First-principles data

A struck Si lattice atom in Si (space group Fd-3m, no. 227) (144-atom simulation box at 0 K, one trajectory at recoil energy 14.3 eV, 4 bonded Si neighbours, knock-on along [0.83 -0.98 -1] at 5° to the direction towards one of them, Si atom 2.4 Å forward along the recoil axis and 0.2 Å off it) was studied in r²SCAN molecular dynamics, where its displacement of the primary knock-on atom from its lattice site at 3.43 fs equals 0.34 Å, its displacement of the primary knock-on atom from its lattice site at 5.84 fs equals 0.56 Å, its displacement of the primary knock-on atom from its lattice site at 8.62 fs equals 0.77 Å, its displacement of the primary knock-on atom from its lattice site at 12.44 fs equals 0.93 Å, its displacement of the primary knock-on atom from its lattice site at 17.21 fs equals 0.96 Å and its displacement of the primary knock-on atom from its lattice site at 25.48 fs equals 0.85 Å. Within r²SCAN molecular dynamics, a recoiling N atom in Si3N4 (β-Si3N4 structure, off the threefold axes, bonded to 3 Si, 182-atom cell at 0 K, kicked along [-0.03 -0.1 0.13 1], 60° from pointing at a bonded neighbour, on a line that passes 0.3 Å from the Si atom 3.4 Å ahead, one trajectory after a recoil of 56.3 eV) is found to have a displacement of the primary knock-on atom from its lattice site at 293.67 fs of 3.21 Å.